## Mg4MnS5 (C2/m, No. 12)
DFT-r2SCAN results
compression modulus: 81 GPa

## NdPtSi (I41md, No. 109)
DFT-r2SCAN results
compression modulus: 124 GPa

## BaLaZn2 (P4/mmm, No. 123)
DFT-r2SCAN results
compression modulus: 34 GPa

## Al5Ba5Sn (P-6m2, No. 187)
DFT-r2SCAN results
compression modulus: 32 GPa

## Mn3Nb2Zr (P4/mmm, No. 123)
DFT-r2SCAN results
compression modulus: 92 GPa

## Nb4SiZn (P4/mcc, No. 124)
DFT-r2SCAN results
compression modulus: 185 GPa

## Ca2Rh4PtB4 (Fmmm)
DFT-r2SCAN results
compression modulus: 177 GPa

## BaPt2In2 (I4/mmm)
DFT-r2SCAN results
compression modulus: 84 GPa